r²SCAN-D4/SMD//B3LYP-D4 gives the H$_3$O⁺-promoted hydrolysis of the Si–N bond of the Si3N4 model cluster SiF$_3$-NHSiH$_3$ in water (extra explicit waters: 3, etchant: 1 M, mechanism: associative) (remark: this method missed its lab check; a structure keeps a stray imaginary mode; probably too high, as the hydronium must stay beside the bond) a Gibbs energy of the second intermediate relative to the separated reactants (adduct, 25 °C) of 2.3 kJ/mol.

LDA gives a stack of α-In2Se3-type In2S3 (fourfold side down), α-In2Se3-type In2S3 (fourfold side down) and α-In2Se3-type In2S3 (fourfold side up) (bottom to top) in AbBcA BcCaB CbAaC stacking (sites lettered from the bottom, anions in capitals) (remark: not checked against measurements; rough, as the gap is nearly or fully closed) a mean electrostatic potential at layer 2's atoms minus layer 1's (from the bottom) of -1214.7 mV and a mean electrostatic potential at layer 3's atoms minus layer 2's (from the bottom) of 105.0 mV.

HSE06 gives a single N-for-O substitution in an amorphous oxide with cation composition In:Ga:Zn = 1:2:1 (original O-site coordination: Ga, Zn and In at 1.84, 1.92 and 2.10 Å, respectively) (remark: a learned potential made the glass; not checked against measurements, and a related check on crystals missed; a single hole may be bound too weakly; one site in one model; includes a lasting rearrangement of the glass) a transition level below conduction band (0/-1) of 0.55 eV and a transition level above valence band (0/-1) of 2.26 eV.

PBEsol ΔSCF on r²SCAN+rVV10 geometries predicts that a C atom (in C8H11O2Si; bonded to 3 H and O; one of 2 alike) of the adsorbed product of the step O-H* + SiPh(OMe)3 → O-SiPh(OMe)2* + MeOH on low-cristobalite SiO$_2$ (101) facet terminated by single silanols at 4.9/nm² (coverage = 0.61/nm2) (remark: not checked against measurements; the product may have lower forms) has a core-level C 1s binding-energy shift (relative to C bonded to 3 H and O in gaseous SiPh(OMe)3) of -0.02 eV.

r²SCAN on r²SCAN+rVV10 geometries gives a surface Ni atom (bonded to 6 Al and 4 Ni, and to Al of the adsorbate; 0.2 Å below the adsorbate-free surface's top heavy atom) beside intact adsorbed AlHMe2 on pristine NiAl(110) (coverage = 1.08/nm2) (remark: partly dissociated, with a bond stretched by over 18%) a Bader charge of Ni (ground state) of -2.08 e and a Bader charge of Ni (with the core hole, counting its charge) of -1.20 e.

r2SCAN gives an O atom (bonded to 2 Ga and 1 Zn; 2.71 Å from the defect) at an O vacancy holding one H (charge +1; as H on metal; the missing O was bonded to 2 In and 1 Zn; nearest metals In at 2.0 Å, In at 2.1 Å, Zn at 2.2 Å, Zn at 3.1 Å and Ga at 3.2 Å) in amorphous InGaZnO4 of low density (5.24 g/cm³) (remark: such values missed their lab check; a learned potential made the glass) a quadrupole coupling C_Q of ¹⁷O of 3.91 MHz and a field-gradient asymmetry η of 0.47.

transition-state theory on rev-vdW-DF2//r²SCAN+rVV10 predicts that the reaction HfCp(NMe2)3 → C11H22HfN3* + H* (by C-H scission; HfCp(NMe2)3 = (cyclopentadienyl)tris(dimethylamido)hafnium) at a full inhibitor layer of thiophene (bound by thiophene → C4H4S*; 2.5 per nm²), less one molecule per cell, on Ru(0001) (clean surface) (at a gas pressure of 10 Pa, in a 1.57 nm² simulation cell) (remark: not checked against measurements; with estimated vibrations) has a Arrhenius activation energy of the reaction from the adsorbed state (250 °C) of 0.39 eV, a log10 of the rate constant of the reaction from the adsorbed state in s⁻¹ (250 °C) of 9.3, a log10 of the reverse rate constant in s⁻¹ (250 °C) of 10.4 and a log10 of the reaction probability per collision (250 °C) of -4.2.

r²SCAN on HSE06 geometries gives a C-site vacancy in 3C-SiC [F$\bar{4}$3m] (3C polytype, charge +1, spin 1/2, about Cs symmetry, nucleus: Si with 4 C at 1.87 to 1.88 Å, 4.5 Å from the atom with the most spin, mean of 4 alike) (remark: the isotropic part lacks core polarization) an isotropic ²⁹Si hyperfine coupling a of -11.7 MHz and an axial ²⁹Si hyperfine coupling b (A∥ = a + 2b) of -0.56 MHz.